{"compound": "monoclinic HfO2", "system": "defect pair of an O vacancy defect and W incorporated on the Hf sublattice, charge -1, spin 3/2, on the O site with 3 Hf at a mean 2.08 Å, about C1 symmetry, nucleus: Hf with 6 O at 2.04 to 2.25 Å, 2.95 Å from the atom with the most spin", "method": "HSE06", "atomic spin population (Voronoi partitioning) [electrons]": 0.049, "s-projected spin magnetization within the atom's PAW sphere [electrons]": -0.001, "atomic p spin population ρp (PAW sphere) [electrons]": 0.001, "Nd↑ − Nd↓ in the atom's PAW sphere [electrons]": 0.041}
{"compound": "the first transition state in the aqueous cleavage of the Si-O bond of Si(CH3)2-O in the ring Si(CH3)2O(SiH2O) (a cluster model of a low-k organosilicate) by HF2⁻", "system": "3 further explicit waters, etchant at 1 mol/L, associative path; at this point: Si-F forms and H transfer", "method": "ωB97M-V/SMD//B3LYP-D4", "bond order (Wiberg) of the Si–O linkage to the departing fragment": 0.66, "IAO charge on the central Si atom [e]": 1.68, "partial charge on the leaving oxygen from intrinsic atomic orbital analysis [e]": -1.00, "Si-F WBO (bond being formed)": 0.10}
{"compound": "reaction Ru(Me-amd)2(CO)2* → Ru(Me-amd)2(CO)* + CO* on Ru(0001) precovered with 5.0 CH3 per nm²", "system": "1.59 nm² cell, Me-amd: N,N'-dimethylacetamidinate", "method": "r²SCAN+rVV10//rev-vdW-DF2", "remark": "the same calculation in rev-vdW-DF2 missed its lab check on clean surfaces' barriers; any barrier to entering the layer is left out", "apparent activation energy relative to the gas-phase reactant [eV]": -1.98}
{"compound": "bixbyite Y2O3", "system": "defect pair of H in an interstitial position and Ge incorporated on the Y sublattice, charge +1, spin 1/2, on the Y site with 6 O at a mean 2.28 Å, about C1 symmetry, nucleus: O with 1 H at 0.98 Å and 3 Y at 2.25 to 2.38 Å, 3.07 Å from the atom with the most spin", "method": "PBEsol on HSE06 geometries", "remark": "this charge is never the stable one", "¹⁷O Fermi contact term [MHz]": -32.4, "A_dip(¹⁷O) (A∥ = A_iso + 2A_dip) [MHz]": -9.26, "¹⁷O NQCC [MHz]": -6.71, "atomic spin population (Voronoi partitioning) [electrons]": 0.052}
{"compound": "zircon-type ZrSiO4", "system": "vanadium incorporated on the Si sublattice", "method": "DD-RSH-CAM", "remark": "less sure for a partly filled d or f shell; this method missed its lab check", "(0/+) donor level above the valence band [eV]": 3.51, "(0/+) donor level below the conduction band [eV]": 4.48, "(−/0) acceptor level above the valence band [eV]": 4.52, "(−/0) acceptor level below the conduction band [eV]": 3.48}
{"compound": "bare Mo(110) surface", "system": "band of the symmetric Mo-N stretch of NH bonded to two Mo and N (mixed with the skeletal bend at NH bonded to two Mo and N; one mode per cell) at the reacting site after the step N2H4 → NHNH2* + H* (N2H4 dissociates at a bond to H), A_cell = 1.1 nm²", "method": "PBEsol", "remark": "not checked against measurements; the product may have lower forms", "integrated IR absorption intensity per cell, polarised along the surface normal [km/mol]": 0.2}
{"compound": "F⁻ attack on the germanium model cluster Ge(GeH3)(OH)F-GeH3 with Ge–Ge bond rupture in aqueous solution", "system": "extra explicit waters: 3, etchant: 1 M, mechanism: associative", "method": "ωB97M-V/C-PCM//B3LYP-D4", "remark": "this method missed its lab check; ωB97M-V's barriers for Ge and SiGe are far above those from measured etch rates", "maximum Gibbs energy rise from the reactants or any minimum to a later transition state at 25 °C [kJ mol⁻¹]": 116.5, "log10 of the Eyring rate constant per bond (s⁻¹) at 25 °C and 1 M etchant": -7.6}
{"compound": "HfZrO4", "space_group": "Pc, No. 7", "system": "defect pair of Sr incorporated on the Hf sublattice and Mg incorporated on the Hf sublattice, polar o-phase, (001) planes stacked Hf/Zr/Hf/Zr, q = 0", "method": "r2SCAN", "remark": "such values missed their lab check", "initial-state O 1s BE shift vs. pristine bulk (one atom, 2.9 Å from defect center) [eV]": 2.51, "initial-state O 1s BE shift vs. pristine bulk (one atom, 3.2 Å from defect center) [eV]": -0.43, "initial-state O 1s BE shift vs. pristine bulk (one atom, 3.3 Å from defect center) [eV]": -0.38, "initial-state O 1s BE shift vs. pristine bulk (one atom, 3.7 Å from defect center) [eV]": -0.35, "initial-state O 1s core-level binding energy shift relative to pristine bulk for an atom 3.8 Å from the defect center (3rd highest value among 3 inequivalent site types at that distance) [eV]": -0.27, "initial-state O 1s core-level binding energy shift relative to the pristine crystal for an atom 3.8 Å from the defect center (2nd highest value among 3 inequivalent site types at that distance) [eV]": 0.26}